Simulation summary

hafnium orthosilicate (I4_1/amd), Si_{Hf}–Y_{Hf} complex, charge -2, spin 1/2, about C1 symmetry, nucleus: O with 1 Si at 1.60 Å and 1 Hf at 2.13 Å, 2.48 Å from the atom with the most spin / r²SCAN on HSE06 geometries (remark: in a test radical the isotropic part was over 25% off the all-electron value) / isotropic ¹⁷O hyperfine coupling a -81.2 MHz / axial ¹⁷O hyperfine coupling b (A∥ = a + 2b) -6.43 MHz
initially bare Si(111)-(2×2) adatom–rest-atom surface after adsorption of 5.9 HF per nm², removal of one surface atom as SiF4(g), in-plane supercell area: 1.53 nm2 / r²SCAN+rVV10 (remark: not checked against measurements; a rebuilt layer, which a real surface needn't reach; an upper bound) / removal energy (at the easiest site found, with any ligands taken from the surface) 7.14 eV
tantalum trialuminide (I4/mmm), D0₂₂ lattice under equibiaxial tension in (110), out-of-plane stress relaxed / r2SCAN / volume change (at 0.8% biaxial strain) 1.4 % / volume change (at 2% biaxial strain) 3.5 % / volume change (at 4% biaxial strain) 7.0 % / volume change (at 6% biaxial strain) 10.7 % / volume change (at 8% biaxial strain) 14.5 % / volume change (at 10% biaxial strain) 18.4 %
adsorbed SiH2OC(CF3)(CHC(CF3)(O)) on Ir(100) / rev-vdW-DF2 / longest Si-H bond length within the adsorbate 1.50 Å / longest C-F bond length within the adsorbate 1.36 Å
reaction Ni(CH2CHCH2)(Cp)* → Ni(CH2CHCH2)* + (Cp)* on Ni/Si-terminated NiSi(111) precovered with 3.5 CH3 per nm², periodic surface cell of 1.16 square nanometres / rev-vdW-DF2 (remark: this method missed its lab check on clean surfaces' barriers; the layer rearranges into a higher form than its reference, and a lower one may exist; the barrier may be far too high, as the path may not begin at the reactant's lowest pose) / activation barrier from the adsorbed reactant 0.67 eV
amorphous InGaZnO4 (cooled at 270 K/ps), O atom (of a hydroxyl; neighbours Zn at 2.03 Å (which has 4 O), Zn at 2.07 Å (4 O), In at 2.33 Å (6 O); H at 0.965 Å; 0.97 Å from the defect) at interstitial H (charge +1; as a hydroxyl; nearest metals Zn at 2.6 Å, Zn at 2.6 Å, Zn at 2.7 Å, In at 2.9 Å and Ga at 3.1 Å), 1 eV broadening, energy scale calibrated to ZnO's measured peak / LAK with a full core hole on r²SCAN geometries (remark: not checked against measurements; a learned potential made the glass) / peak cross-section of the O K-edge absorption (1st of 3 peaks) 1.14 Mb / peak cross-section of the O K-edge absorption (2nd of 3 peaks) 0.59 Mb / peak cross-section of the O K-edge absorption (3rd of 3 peaks) 0.51 Mb
Nb4N3 (I4/mmm), Ga_{N}, most favorable crystallographically distinct site / optB86b-vdW on r²SCAN geometries (remark: not checked against measurements) / solution energy (against bulk Ga and N2) 6.41 eV
indium zinc oxide (amorphous, 1 In per 3 Zn), Zn atom (bonded to 4 O; 3.71 Å from the defect) at an O vacancy (charge +2; the missing O was bonded to 1 In and 3 Zn; nearest metals Zn at 2.4 Å, In at 2.4 Å, Zn at 2.5 Å, Zn at 2.7 Å and Zn at 2.9 Å) / r2SCAN (remark: such values missed their lab check; a learned potential made the glass) / quadrupole coupling C_Q of ⁶⁷Zn 16.7 MHz / field-gradient asymmetry η 0.61
amorphous mixed oxide of indium, gallium and zinc in the atomic proportions 2:1:1, O atom (neighbours Ga at 1.84 Å (which has 4 O), In at 2.15 Å (5 O), In at 2.16 Å (6 O); 3.11 Å from the defect) at an O vacancy with one H 2.1 Å away (charge -1; as H on metal; the missing O was bonded to 2 In and 1 Ga; the metals nearest to the vacant site are Ga at 1.5 Å, In at 1.7 Å, In at 2.3 Å, Ga at 3.8 Å and In at 3.9 Å) / HSE06 ΔSCF on r²SCAN geometries (remark: not checked against measurements; a learned potential made the glass; metals trap two of the electrons, and in HSE06 such forms are almost never as stable as charge +1; without the cell's charged background, about 0.2 eV higher per unit of positive charge) / core-level O 1s binding-energy shift (relative to its element's mean in the defect-free film) -0.23 eV
H interstitial in 4:1:1 (In:Sn:Zn) amorphous In-Sn-Zn oxide, structure 3, 150 atoms per cell, EF = EC, μ = ½E(H2) / r2SCAN (remark: a learned potential made the glass; the activation energy is too high, to judge by measurements on In-Ga-Zn oxides) / lowest formation energy plus long-range migration barrier (charge +1) -0.53 eV
additional zinc atom in the amorphous Ni60Nb40 matrix, relaxed from the largest voids, site-averaged / r2SCAN (remark: a learned potential made the glass) / Bader charge of Zn (at the easiest hop's saddle) -0.18 e / Bader volume of Zn (at the easiest hop's saddle) 12.9 Å³ / magnetic moment of Zn (at the easiest hop's saddle) 0 μB / distance from Zn to its nearest atom (at the easiest hop's saddle) 2.29 Å
α-PbO2-type TiO2 with 1 V for Ti and 1 N for O in 16 formula units, lowest arrangement found, stress-free, space group P1 / r²SCAN+rVV10 (remark: not checked against measurements; the α-PbO2-type cell's phonons weren't tested) / shortest lattice constant 4.528 Å / middle lattice constant 4.878 Å / longest lattice constant 5.504 Å / volume per formula unit 30.40 Å³ / largest displacement from an ideal site 0.13 Å
amorphous HfO2 after 0.8 per nm² O-to-2 Br replacements on the bare surface, recoil ejection of Hf from the surface, kick along the outward normal to the Hf atom, which has 5 Hf-O and 1 Hf-Br bonds to the surface and lies 1.65 Å below the highest atom, 1.19 nm² cell at 0 K, one trajectory after a recoil of 19.2 eV, the departing fragment being the kicked atoms with any ligands that hung on them, less any that have broken away / r²SCAN molecular dynamics (remark: a learned potential made the glass) / kinetic energy of the departing fragment along the normal (at 13.1 fs) 16.98 eV / kinetic energy of the departing fragment along the normal (at 23.93 fs) 14.51 eV / kinetic energy of the departing fragment along the normal (at 38.11 fs) 11.89 eV / kinetic energy of the departing fragment along the normal (at 50.96 fs) 10.32 eV / kinetic energy of the departing fragment along the normal (at 67.31 fs) 8.98 eV / kinetic energy of the departing fragment along the normal (at 85.09 fs) 5.24 eV
amorphous mixed oxide of indium, gallium and zinc in the atomic proportions 3:1:1, Ga atom (neighbours O at 1.87, 1.91 and 1.96 Å; nearest metal Ga at 2.89 Å; 1.64 Å from the defect) with the most spin in its sphere at an O vacancy with one H 2.4 Å away (charge 0; as H on metal; the missing O was bonded to 3 In and 1 Ga; the metals nearest to the vacant site are Ga at 1.6 Å, In at 2.3 Å, In at 2.5 Å, In at 3.6 Å and Ga at 3.8 Å) / r2SCAN (remark: a learned potential made the glass; it may ionize in a larger cell; this form is never the stable one in HSE06) / net s spin on the atom (in its PAW sphere) 0.173 electrons / net p spin on the atom (in its PAW sphere) 0.089 electrons / net d spin on the atom (in its PAW sphere) 0.006 electrons
polar orthorhombic Hf0.5Zr0.5O2 (space group Pca2_1) with 9.38% of the cations replaced by Sc and 9.38% by V, zero stress, one Hf13Zr13Sc3V3O64 SQS supercell, coherent switching path through the t-phase / r²SCAN+rVV10 / mean travel of the anions relative to the cations 0.461 Å / effective charge of an anion over its travel -1.99 e
gallium zinc oxide (amorphous, 5 Ga per 1 Zn), Zn atom (bonded to 4 O; 2.71 Å from the defect) at an O vacancy holding two H (charge 0; as two H on metals; the missing O was bonded to 3 Ga; nearest metals Ga at 1.7 Å, Ga at 1.9 Å, Ga at 2.1 Å, Zn at 2.9 Å and Ga at 3.0 Å) / r2SCAN (remark: not checked against measurements; a learned potential made the glass; with the core hole its sign may differ) / initial-state Zn 1s binding-energy shift (relative to its element's mean in the defect-free film) 0.07 eV / initial-state Zn 1s binding-energy shift (relative to the same atom without the defect) 0.01 eV
gallium(III) nitride, Sn_{Ga}–H_{i} complex, charge +1, spin 1/2, about Cs symmetry, nucleus: Ga with 4 N at 1.93 to 1.95 Å, 3.27 Å from the atom with the most spin, mean of 2 alike / DD-PBE0 on HSE06 geometries (remark: this charge is never the stable one; the isotropic part lacks core polarization) / isotropic ⁶⁹Ga hyperfine coupling a 33.8 MHz / axial ⁶⁹Ga hyperfine coupling b (A∥ = a + 2b) 3.14 MHz
borophosphosilicate glass with a 3:2:14 molar ratio of boron to phosphorus to silicon (model composition Si28B6P4O75), reaction B-O + HBr → B-Br + H-O of one molecule with one B-O bond, at the TS of one bond taken as typical, 1.38 Å long, attacked B 3-fold coordinated by O, leaving O attached to 1 B and 1 P at 142° from the bond / r²SCAN+rVV10 (remark: the glass is a bond-switching model; a higher saddle may lie on the way) / imaginary wavenumber with the rest of the glass held still 181 cm-1 / distance from the attacked B to the leaving O 1.56 Å / distance from the attacked B to the molecule's Br 2.50 Å / distance from the molecule's Br to the transferred H 1.96 Å / distance from the leaving O to the transferred H 1.06 Å
Ni segregated to the coincidence interface between Ru(0001) and Si-terminated 3C-SiC(111), areal solute density 1/0.76 nm⁻², commensurate 4:3 surface cells, θ = 30°, ε(SiC) = 1.4%, 1.4% / RPBE (remark: the same calculation in r2SCAN missed its lab check; an idealized interface, with no sites tried inside the SiC; includes a transfer of charge that parted faces wouldn't have) / Rice-Wang change in the work of separation per solute atom (negative if embrittling) (solute on the SiC fracture surface) 0.16 eV
zirconium orthosilicate (I4_1/amd), F_{O}–V_{O} complex, charge -2, spin 1/2, about Cs symmetry, nucleus: Zr with 7 O at 2.23 to 2.79 Å and 1 Si at 2.52 Å, with the most spin / DD-PBE0 on HSE06 geometries (remark: hardly checked against measurements for such a metal; much of the isotropic part may be the PAW potential's error; the isotropic part is numerically unsure by about 3 MHz; the orbital term is left out, and may be large; the isotropic part lacks core polarization) / isotropic ⁹¹Zr hyperfine coupling a 95.6 MHz
W(NtBu)2(NMe2)2 adsorbed on bare MgO(100), coverage 0.57 × 10¹⁴ cm⁻², molecular state / RPBE-D3//r²SCAN+rVV10 (remark: not checked against measurements) / adsorption energy (negative if bound) -1.88 eV
a-In-Ga-O (In:Ga = 1:2) containing an O_i defect, where at net charge 0 the defect is a peroxide dumbbell, its two O ends bound to Ga at 1.91/1.94 Å and 1.99/2.03 Å respectively / HSE06 (remark: a learned potential made the glass; not checked against measurements, and a related check on crystals missed; the RPA puts such levels lower in energy; one site in one model; includes a lasting rearrangement of the glass) / transition level below conduction band (0/-2) 1.11 eV
reaction Ni(iPr-dad)2* → Ni(CH3CH(CH3)NCHCHNC(CH3)CH3)(iPr-dad)* + H* on Al-terminated Ni2Al3(10-11), iPr-dad: 1,4-diisopropyl-1,4-diazabutadiene / harmonic transition-state theory on optB88-vdW//rev-vdW-DF2 (remark: the same calculation in rev-vdW-DF2 missed its lab check on barriers; a reactant or product has no intact minimum) / log10 of the forward rate constant in s⁻¹ (200 °C) 2.2 / log10 of the forward rate constant in s⁻¹ (300 °C) 3.9 / log10 of the forward rate constant in s⁻¹ (400 °C) 5.1 / log10 of the reaction probability per collision from the gas (300 °C) 0.0
prereaction complex for gas-phase formation of Sn(CH3)2F2 and CH4 from Sn(CH3)3F and HF by protonolysis, singlet state / r²SCAN-D4//ωB97X-D3(BJ) (remark: not checked against measurements) / enthalpy at 298 K relative to the separated reactants -45.7 kJ/mol